Within HSE06 on r2SCAN geometries, an O atom (bonded to 2 In and 1 Zn at 1.89 to 2.07 Å) in InGaZnO₄ (amorphous, low density, 4.75 g/cm³) (quenched, defect-free, sample ID 7) (remark: such values missed their lab check; a learned potential made the glass) is found to have a quadrupole coupling C_Q of ¹⁷O of 5.57 MHz.
An O atom (in a molecule with no bond to the surface; bonded to C; accepting 3 H bonds from O) of intact adsorbed hexafluoroacetylacetone (enol) on hydroxylated α-Al₂O₃(0001) surface with 15.3 bridging OH groups per nm² (at a coverage of 0.73/nm²) was studied in r2SCAN ΔSCF on r2SCAN+rVV10 geometries (remark: not checked against measurements; at best metastable, as a reacted form is lower), where its initial-state part of the O 1s shift (relative to O bonded to C in gaseous Hhfac) equals -0.20 eV.
Within ωB97M-V//ωB97X-D3(BJ), the gas-phase dissociation MgO⁺ → Mg⁺ + O (remark: not checked against measurements) is found to have a dissociation energy at 0 K of 2.24 eV.
Within r2SCAN, Sc₃GaC (scandium gallium carbide) (Pm3̄m, No. 221) (after r2SCAN structural relaxation) (remark: its Fermi surface is small, so slight doping could change this greatly) is found to have a ballistic conductance per area (across the (001) plane) of 0.0317 ×10¹⁵ S/m², a ballistic conductance per area (across the (110) plane) of 0.0287 ×10¹⁵ S/m² and a ballistic conductance per area (across the (111) plane) of 0.0293 ×10¹⁵ S/m².
Within rev-vdW-DF2, one Re atom on free-standing monolayer 1H-TaS2 with two S vacancies, one in each face and as close as they can be (remark: the same calculation in r2SCAN+rVV10 missed its lab check) is found to have an energy relative to bulk Re (at its deepest site) of 1.13 eV, an energy relative to bulk Re (at the transition state for passing through) of 3.49 eV, an energy relative to an adatom on the pristine sheet (at its deepest site) of -0.72 eV and an energy relative to an adatom on the pristine sheet (at the transition state for passing through) of 1.64 eV.
Within ωB97M-V//r2SCAN+rVV10, the reaction Ga* + TaF5(g) → [1 Ta in Ga's place, with 2 F adsorbed]* + GaF3(g) at a top Ga atom (originally bonded to 3 O) on bare (010) surface of β-Ga₂O₃ (cell area 1.37 nm²) (remark: not checked against measurements; the surface is metastable, as it has a lower form) is found to have a reaction energy of the conversion of -1.83 eV.
Within RPBE//rev-vdW-DF2, cleavage of fluorine from surface-bound SiH₃F, with SiH₃ and F both staying adsorbed, on NbSi₂(101̄2) terminated by silicon is found to have an activation barrier from the adsorbed reactant of 0.62 eV and an energy of the transition state relative to the gas-phase reactant of 0.28 eV.
Within PBEsol, the (1 0 11)[010] symmetric tilt GB in C11b-structured MoSi₂ (remark: not checked against measurements) is found to have a grain boundary energy of 2.238 J/m².
Within RPBE, a perfect crystal of bcc Mo (pulled normal to (111) at 0 K with the lateral lattice held and no shear, in its smallest cell, which allows no slip) (remark: not checked against measurements) is found to have an ideal tensile strength (the highest normal stress) of 40.3 GPa.
aqueous F⁻ attack on cluster-modeled low-k organosilicate (SiF₃-CH₃) with Si-C bond rupture (plus 4 explicit H2O, etchant conc. 1 M, proceeding associatively on a path other than the lowest found) was studied in PBE0-D3(BJ)/SMD//B3LYP-D4 (remark: this method missed its lab check; a structure keeps a stray imaginary mode), where its Gibbs energy barrier at 25 °C (largest rise from the reactants or any minimum reached first) equals 134.3 kJ/mol.
Within transition-state theory on rev-vdW-DF2//r2SCAN+rVV10, the reaction [C3H8N]* + HfCp(NMe2)3 → NMe2* + [C3H8N]Hf(C5H5)(NMe2)2* (HfCp(NMe2)3 = (cyclopentadienyl)tris(dimethylamido)hafnium) at a full inhibitor layer of trimethylamine (bound by NMe3 → C3H8N* + ½ H2; 3.2 per nm²) on clean Ru(0001) (lateral cell area 1.57 nm², under 10 Pa of gas) (remark: not checked against measurements; an unconfirmed saddle; the product can fall back, so it assumes a further step that takes 1 s; with estimated vibrations) is found to have a log10 of the net rate per site in s⁻¹, ignoring competing reactions (150 °C) of -29.2, a log10 of the net rate per site in s⁻¹, ignoring competing reactions (250 °C) of -27.6 and a log10 of the net rate per site in s⁻¹, ignoring competing reactions (350 °C) of -26.4.
Within HSE06 on r2SCAN geometries, an O atom (of a hydroxyl; neighbours Ga at 1.92 Å (which has 3 O), In at 2.32 Å (6 O), In at 2.34 Å (6 O); H at 0.970 Å; 0.97 Å from the defect) at an O vacancy holding two H (charge +2; as one H on metal and a hydroxyl; the missing O was bonded to 2 In and 2 Ga; nearest metals Ga at 2.0 Å, In at 2.2 Å, Ga at 2.2 Å, In at 2.7 Å and Ga at 3.4 Å) in amorphous In-Ga oxide (In:Ga = 3:1) (remark: such values missed their lab check; a learned potential made the glass) is found to have a quadrupole coupling C_Q of ¹⁷O of -6.21 MHz and a field-gradient asymmetry η of 0.71.